First-principles data

We ran DFT-PBEsol on Y3Ga2Al3N8 [Cm] and found that its heat of formation is -1.07 eV/atom.
We ran Stillinger-Weber (force field) on CdZn$_{4}$Se$_{5}$ [I-4m2] (-3% (100) biaxial strain) and found that its strain-induced change in total energy is 15.33 meV atom⁻¹ and its average in-plane stress (σ$_{xx}$ + σ$_{yy}$)/2 (tensile > 0) is -3.522 GPa.
When Y$_{2}$ScInN$_{4}$ [Cm] is calculated with DFT-PBEsol, the harmonic mean of the directional hole effective masses is 0.567 m_0, the shear modulus (VRH average) is 103.8 GPa, the isotropic Young's modulus in the Voigt–Reuss–Hill (VRH) scheme is 260.0 GPa, the Voigt-Reuss-Hill Poisson ratio ν$_{VRH}$ is 0.252 and the polycrystalline P-wave velocity is 7.095 km/s.
We ran DFT (LDA) on TiV2Si6 [C222] and found that its heat of formation is -0.62 eV/atom.
We ran SevenNet-0 (machine-learned potential) on CoCu [P-6m2] and found that its volume per atom is 11.4 Å³/atom.
When cubic SrZrO$_{3}$ is calculated with GW (G₀W₀@PBE), the theoretical E$_{gap}$ is 4.95 eV.
We ran PET-OMat-S (machine-learned potential) on RuIr2Si6 [I4/mmm] (remark: without LO-TO splitting) and found that its highest optical phonon frequency at Γ is 353 cm⁻¹.
We ran DFT (LDA) on Ba3ZrSn2O9 [P4/mmm] (remark: doubtful: it includes the strain energy of another functional's geometry) and found that its heat of formation is -3.02 eV/atom.
When NbTiSi$_{2}$ [Cmmm] is calculated with WC (remark: doubtful), the average electron speed at the Fermi level is 4.211 10⁵ m/s.
We ran DFT-r2SCAN on S [Pbam] (remark: doubtful: it includes the strain energy of another functional's geometry) and found that its relative energy E$_{rel}$ (reference: P3221 structure) is 327.1 meV atom⁻¹.
When Al$_{3}$Sb$_{2}$As [I-4m2] is calculated with optB88-vdW, the K$_{0}$ is 55 GPa.
When K2Sb2Al2O7 [P-3m1] (+1.2% shear strain between [1-100] and [0001]) is calculated with HSE06@PBE, the theoretical minimum direct band gap is 4.738 eV.
When HfTiS$_{4}$ [P-3m1] (+2.4% [0001] uniaxial strain, lateral dimensions fixed) is calculated with r²SCAN+rVV10, the theoretical E$_{gap}$ is 0.64 eV.
When WMo$_{3}$Se$_{4}$Te$_{4}$ [Pm] is calculated with HSEsol, the theoretical minimum direct band gap is 1.394 eV.
When Ge2SeTe [R-3m] (at 0.5 GPa) is calculated with DFT-PBE, the cell length a is 4.119 Å, the c is 20.12 Å, the volumetric mass density is 5.928 g/cm^3, the mean nearest-neighbour (NN) spacing is 2.880 Å, the shortest Te–neighbor distance in the first coordination shell is 2.974 Å and the longest Te bond length in the first coordination shell is 2.974 Å.
When GaB$_{2}$N$_{3}$ [Imm2] (-0.8% (001) biaxial strain) is calculated with DFT-PBEsol, the lowest optical phonon frequency at Γ (imaginary shown as negative) is 276.0 cm⁻¹, the ⟨ε$_{∞}$⟩ is 5.223 and the n$_{∞}$ (orientational average) is 2.285.
We ran SevenNet-l3i5 (machine-learned potential) on Mg$_{2}$PBr [P3m1] (-1.2% (0001) biaxial strain) (remark: without LO-TO splitting) and found that its highest optical phonon frequency at Γ is 304 cm⁻¹.
We ran PBE+D3(BJ) on HfZr$_{2}$SnTe$_{8}$ [Cm] and found that its heat of formation is -0.66 eV/atom.
We ran PBEsol0 on Li$_{2}$NaAs [Fm-3m] and found that its theoretical minimum direct band gap is 3.486 eV.
In the lab, PbS (halite, Fm-3m) shows a hole mass of 0.1 m_e (density-of-states). When PbS [P63/mmc] is calculated with DFT-r2SCAN, the harmonic mean of the directional hole effective masses is 0.295 m_0.
We ran DFT (LDA) on Li$_{2}$TaNbSe$_{6}$ [P4/m] (remark: doubtful: it includes the strain energy of another functional's geometry) and found that its heat of formation is -0.69 eV/atom.
When Ti2Pt2SiGe [P-4m2] is calculated with revPBE, the theoretical E$_{gap}$ is 0.87 eV.
When ZnSe [R3m] (+1.5% (0001) biaxial strain, out-of-plane dimension fixed) is calculated with MACE-MPA-0 (machine-learned potential), the strain-induced change in total energy is 4.516 meV atom⁻¹ and the average in-plane stress (σ$_{xx}$ + σ$_{yy}$)/2 (tensile > 0) is 1.956 GPa.
We ran DFT-r2SCAN on Ca$_{2}$ScFe$_{3}$O$_{8}$ [P4/mmm] and found that its total magnetic moment per atom is 0.00 μ_B/atom.